Calculated properties

When tetragonal WO$_3$ (No. 129) is calculated with DFT (r2SCAN) (remark: has imaginary modes), the most negative vibrational frequency of the lattice is -165 cm-1, the high-frequency edge of the phonon DOS is 1088 cm-1 and the highest zone-centre LO frequency is 1056 cm-1.